Computed values

Q: What does DFT-PBEsol give for trigonal Ba₃AsPS₈ (P3m1, No. 156)?
A: The onset of the high-absorption region (α ≥ 10/μm) is 2.900 eV, the reflectivity at 589 nm is 22.27 %, the RI at 589 nm is 2.782, the imaginary refractive index (589 nm) is 0.111, the RI at 193 nm is 2.105 and the imaginary refractive index (193 nm) is 1.946.